{"formula": "gaseous NiCl2(OMe2)", "case": "name: dichloro(dimethyl ether)nickel", "xc": "ωB97M-V//ωB97X-D3(BJ)", "remark": "a ground state's spin is unsure; spin-contaminated", "change in the cation's energy on relaxing from the neutral's geometry [eV]": -0.50}
{"formula": "amorphous gallium zinc oxide with an atomic Ga:Zn ratio of 1:1", "case": "Ga atom (neighbours O at 1.77, 1.88, 1.90 and 1.92 Å; nearest metal Ga at 2.79 Å; 2.38 Å from the defect) at an O vacancy holding two H (charge +1; as two H on metals; the missing O was bonded to 2 Ga and 1 Zn; nearest metals Ga at 2.0 Å, Zn at 2.0 Å, Ga at 2.4 Å, Zn at 3.1 Å and Ga at 3.2 Å)", "xc": "r2SCAN", "remark": "a learned potential made the glass; the structure isn't a minimum in HSE06; this method's Ga and In couplings were 30 to 70% too small in two measured radicals; the isotropic part lacks core polarization; this form is never the stable one in HSE06", "isotropic ⁶⁹Ga hyperfine coupling [MHz]": -20.0, "principal ⁶⁹Ga hyperfine value (smallest in size) [MHz]": -15.6, "principal ⁶⁹Ga hyperfine value (middle in size) [MHz]": -21.7, "principal ⁶⁹Ga hyperfine value (largest in size) [MHz]": -22.7}
{"formula": "3C-GaP", "case": "H_P, in the growth that favours it most, with chemical potentials relative to the elements of -0.71 eV for H and -1.05 eV for P", "xc": "r²SCAN with HSE06 band edges", "remark": "an unsure finite-size correction; not checked against measurements", "formation energy with Fermi level at valence band top (charge -3) [eV]": 8.91, "formation energy with Fermi level at valence band top (charge -4) [eV]": 11.47}
{"formula": "bare (110)-oriented Mo", "case": "band of the in-plane vibration of H bonded to three Mo (mixed with the up-and-down vibration of H bonded to three Mo; the higher in wavenumber of 2 such; one mode per cell) at the reacting site before the step F* + H* → HF (earlier: HF dissociates at a bond to H), 1.1 nm² cell", "xc": "PBEsol", "remark": "such values missed their lab check in r2SCAN+rVV10", "harmonic wavenumber [cm-1]": 875}
{"formula": "single-atom vacancy on body-centred cubic W(111)", "case": "in a larger cell of 135 sites, ideal cut", "xc": "r2SCAN", "remark": "not checked against measurements; this ideal face wouldn't be stable in equilibrium", "formation energy (against the bulk) [eV]": 0.69}
{"formula": "[Ru(C7H6N2)(H2O)5]³⁺(aq)", "case": "octahedral, doublet, ligand bound by 1 ring N, protonated at ring N; ligand, in any protonation state: benzimidazole", "xc": "ωB97M-V/SMD//B3LYP-D4 with no outer waters", "intrinsic atomic orbital charge on Ru [e]": 1.39, "intrinsic atomic orbital charge on the benzimidazole ligand [e]": 0.42, "mean intrinsic atomic orbital charge per water ligand [e]": 0.24, "intrinsic atomic orbital charge on the most positive H [e]": 0.456, "spin population on Ru": 0.91}
{"formula": "gas-phase reaction SiH2F2 → SiH2F + F", "xc": "PBE0-D3(BJ)", "Si-F distance to the leaving ligand in the reactant [Å]": 1.586, "total Wiberg-Mayer bond order to the leaving ligand": 0.68, "relaxed force constant of the bond that breaks [N/m]": 554, "Bader charge on the leaving ligand in the reactant [e]": -0.85, "electronic dissociation energy to unrelaxed fragments [kJ/mol]": 647}
{"formula": "2L α-In2Se3 (AcBbA/BcCaB, tetrahedral sides inward)", "case": "sites lettered from the bottom, anions in capitals", "xc": "optB86b-vdW", "remark": "not checked against measurements; a layer's own planes slip at some shifts, so it may keep its form only by symmetry", "valence band maximum relative to the vacuum above [eV]": -6.437, "conduction band minimum relative to the vacuum above [eV]": -5.947}
{"formula": "amorphous HfO2 surface with an OH density of 6.7 nm⁻²", "case": "MoCl5 adsorbed on a full inhibitor layer of 3-hexyne (bound by hexyne + H* → C6H11*; 2.5 per nm²), less one molecule per cell,, 1.19 nm² cell", "xc": "r²SCAN+rVV10", "remark": "not checked against measurements; one patch of a glass that a learned potential made", "molecular adsorption energy (negative if bound) [eV]": -1.77}
{"formula": "the transition state for diffusion of B into the Ru(0001) surface", "case": "1.7 B atoms/nm², between its most stable site on the surface and that up to 2.15 Å deep", "xc": "rev-vdW-DF2", "vibrational frequency of B in the fixed host (lower of two modes across the path) [cm⁻¹]": 741, "vibrational frequency of B in the fixed host (higher of two modes across the path) [cm⁻¹]": 743}
{"formula": "HfRuGe", "sg": "P-62m", "case": "r2SCAN structure", "xc": "r²SCAN + Boltzmann transport with a constant relaxation time", "remark": "this method missed its lab check on Hall coefficients for a constant mean free path; a component's sign depends on the scattering that is assumed; so anisotropic that a polycrystal's value can lie far from the mean", "ordinary weak-field Hall coefficient at 295 K (negative if electron-like) (field along a) [×10⁻¹⁰ m³/C]": 0.582, "ordinary weak-field Hall coefficient at 295 K (negative if electron-like) (field along c) [×10⁻¹⁰ m³/C]": -14.8, "ordinary weak-field Hall coefficient at 295 K (negative if electron-like) (averaged over directions) [×10⁻¹⁰ m³/C]": -4.53}
{"formula": "dissociative electron ionisation of an isolated IrBr(CO) molecule into Ir(CO)⁺, atomic bromine and 2 outgoing electrons", "xc": "ωB97M-V//ωB97X-D3(BJ)", "remark": "not checked against measurements", "thermochemical threshold energy at 0 K [eV]": 11.30}
{"formula": "gas-phase reaction SiH3Et → SiH2 + C2H6", "xc": "PBE0-D3(BJ)", "magnitude of the transition state's imaginary frequency [cm-1]": 1194, "Si-H distance in the transition state (breaking bond) [Å]": 1.501, "Si-C distance in the transition state (breaking bond) [Å]": 2.265, "C-H distance in the transition state (forming bond) [Å]": 1.554}
{"formula": "diamond cubic Si", "case": "Pt_Si, in its lowest form at each charge", "xc": "r2SCAN", "relaxation volume (charge +1, Fermi level at the valence band top) [Å³]": -1.2, "relaxation volume (charge +1, Fermi level at the conduction band bottom) [Å³]": -4.0, "slope of the formation energy with tensile biaxial strain in the (001) plane (charge +1, Fermi level at the valence band top, minimum over orientations) [meV/%]": -32, "slope of the formation energy with tensile biaxial strain in the (001) plane (charge +1, Fermi level at the valence band top, maximum over orientations) [meV/%]": 29, "slope of the formation energy with tensile strain under uniaxial stress along [110] (charge +1, Fermi level at the valence band top, minimum over orientations) [meV/%]": -59, "slope of the formation energy with tensile strain under uniaxial stress along [110] (charge +1, Fermi level at the valence band top, maximum over orientations) [meV/%]": 30}
{"formula": "aqueous cleavage of the Si-O bond of Si(OH)3-OSO2OH (a cluster model of SiO2 in sulfuric acid) by acid hydrolysis with H3O⁺", "case": "3 further explicit waters, etchant at 1 mol/L, associative path", "xc": "ωB97M-V/C-PCM//B3LYP-D4", "remark": "this method missed its lab check; the change with temperature is unreliable; probably too high, as the hydronium must stay beside the bond", "log10 of the Eyring rate per bond in s⁻¹ (80 °C, 1 mol/L of etchant)": 3.8, "log10 of the Eyring rate per bond in s⁻¹ (160 °C, 1 mol/L of etchant)": 3.4}
{"formula": "the gas-phase dissociation Al(EtCp)Me2⁺ → Al(EtCp)Me⁺ + CH3", "xc": "ωB97M-V//ωB97X-D3(BJ)", "remark": "not checked against measurements", "dissociation energy at 0 K [eV]": 0.57}
{"formula": "gaseous GeMe2(NH2)", "case": "name: amidodimethylgermanium", "xc": "binary-encounter-Bethe (BEB) theory on Hartree-Fock orbitals with an ωB97M-V threshold", "remark": "not checked against measurements", "electron-impact ionization rate coefficient (Maxwellian electrons, kT = 2 eV) [m³/s]": 6.9e-16, "electron-impact ionization rate coefficient (Maxwellian electrons, kT = 3 eV) [m³/s]": 3.8e-15, "electron-impact ionization rate coefficient (Maxwellian electrons, kT = 5 eV) [m³/s]": 2e-14, "electron-impact ionization rate coefficient (Maxwellian electrons, kT = 10 eV) [m³/s]": 9.1e-14}
{"formula": "gaseous Te(vinyl)⁺", "case": "triplet, cation of: vinyltellurium", "xc": "ωB97X-D3(BJ)", "zero-point energy [eV]": 1.130, "lowest harmonic wavenumber [cm-1]": 262, "highest harmonic wavenumber [cm-1]": 3260}
{"formula": "aqueous cleavage of the Si-Si bond of Si(SiH3)(NH2)(OH)-SiH3 (a cluster model of silicon with nitrogen) by water", "case": "3 further explicit waters, in pure water, associative path", "xc": "ωB97M-V/C-PCM//B3LYP-D4", "remark": "this method missed its lab check", "Gibbs energy barrier at 25 °C (largest rise from the reactants or any minimum reached first) [kJ/mol]": 77.3, "log10 of the Eyring rate per bond in s⁻¹ (25 °C, in pure water)": -0.8}
{"formula": "isolated F⁰–I⁰ atom pair", "case": "lowest electronic state found, head-on collision, by centre-of-mass energy", "xc": "scalar-relativistic MP2", "remark": "not checked against measurements", "distance of closest approach (at 1000 eV) [Å]": 0.4892, "distance of closest approach (at 3000 eV) [Å]": 0.3217}
{"formula": "Ti(HCl)(NH2)Cl3 adsorbed on N/Ti-terminated TiN(100)", "xc": "rev-vdW-DF2", "Ti-N bond length within the adsorbate [Å]": 2.07, "N-H bond length within the adsorbate [Å]": 1.02}
{"formula": "Si0.5Ge0.5(100)-2×1 capped with one H per dimer atom", "case": "etch step (*Ge)(*GeH)(*Si)SiH + HF(g) → (*Ge)(*GeH)(*Si)SiF + H2(g) (HF replacing H), at a site where one Si atom starts bonded to H at 1.49, Si at 2.36, Ge at 2.40, Ge at 2.45 Å, 1.22 nm² cell", "xc": "r²SCAN+rVV10", "remark": "one random arrangement of the alloy", "zero-point correction to the activation barrier (from the adsorbed state) [eV]": -0.09, "zero-point correction to the transition-state energy (relative to the separated reactants) [eV]": -0.04, "zero-point correction to the adsorption energy before reaction [eV]": 0.04, "zero-point correction to the reaction energy (from the separated reactants to the separated products) [eV]": -0.12}
{"formula": "a-Si2N2O (1.7 NH2 nm⁻², 3.4 OH nm⁻², 3.4 NH nm⁻²)", "case": "etch step (*NH)(*O)SiF2 + H2O(g) → (*NH)SiF2(OH) + *OH (H2O breaking the Si-O back bond; once the site has reacted with 1 HF), at the Si that starts bonded to F at 1.58, F at 1.60, O at 1.62 and N at 1.68 Å, whose 1.62 Å bond breaks, 1.18 nm² cell", "xc": "rev-vdW-DF2//r²SCAN+rVV10", "remark": "not checked against measurements; one patch of a glass that a learned potential made; one site of one small amorphous model; the surface is metastable, as it has a lower form", "adsorption energy before reaction (negative if bound) [eV]": -0.47, "reaction energy (from the separated reactants to the product, at the best site found) [eV]": -0.47}
{"formula": "low-cristobalite SiO2 (101) facet terminated by single silanols at 4.9/nm²", "case": "surface O atom (bonded to H and Si, and to Sn of the adsorbate; donating an H bond to O; level with the adsorbate-free surface's top heavy atom) beside the adsorbed product of the step Sn-O-H* + HfCl4 → Sn-O-HfCl3* + HCl (earlier: SnCl4 binds at O-H and loses Cl as HCl, then H2O replaces the grafted group's Cl with OH, releasing HCl (three times)), coverage 0.61 per nm²", "xc": "r²SCAN ΔSCF on r²SCAN+rVV10 geometries", "remark": "its lab check passed, but had no case like this; the product may have lower forms", "core-level O 1s binding energy (from the vacuum level of the adsorbate-free surface, calibrated to one measured line) [eV]": 539.84, "core-level O 1s binding-energy shift (relative to the substrate's own line) [eV]": 1.87, "initial-state part of the O 1s shift (relative to the substrate's own line) [eV]": 1.91, "final-state (screening) part of the O 1s shift (relative to the substrate's own line) [eV]": -0.04}